DFT results

GaAlB2P4 (Cm), neutral P vacancy (site 3 of 4), 32-atom cell, from the pure elements by DFT-r2SCAN => formation energy E_f 4.27 eV